With r2SCAN with spin–orbit coupling, we obtain for Co₂NiRh (Pmma) a MAE per unit volume of 0.55 MJ/m³, a MAE of 0.053 meV per magnetic atom, a magnetocrystalline anisotropy field μ₀H_A of 0.98 T, a magnetic hardness parameter κ of 0.59 and an upper limit of the energy product of 389 kJ/m³.
With r2SCAN with spin–orbit coupling, we obtain for CaRuIrGa₂ (P4/nmm) a MAE per unit volume of 2.41 MJ/m³ and a MAE of 1.4 meV per magnetic atom.
With r2SCAN with spin–orbit coupling, we obtain for FeSbTe (Pmn2₁) a MAE per unit volume of 0.45 MJ/m³ and a MAE of 0.18 meV per magnetic atom.
Calculations on VNiAu (I4mm) with r2SCAN with spin–orbit coupling yield a MAE per unit volume of 5.54 MJ/m³ and a MAE of 1.4 meV per magnetic atom.
Calculations on CaRh₂O₆ (P-31m) with r2SCAN with spin–orbit coupling yield a MAE per unit volume of 0.20 MJ/m³ and a MAE of 0.072 meV per magnetic atom.
Calculations on Mg2Co2In (Immm) with r2SCAN with spin–orbit coupling yield a MAE per unit volume of 0.16 MJ/m³ and a MAE of 0.041 meV per magnetic atom.
Calculations on CoRu₃Ga₄ (P4/mmm) with r2SCAN with spin–orbit coupling yield a MAE per unit volume of 0.14 MJ/m³ and a MAE of 0.089 meV per magnetic atom.
With r2SCAN with spin–orbit coupling, we obtain for Na₃VCl₆ (C2) a MAE per unit volume of 0.0024 MJ/m³ and a MAE of 0.0035 meV per magnetic atom.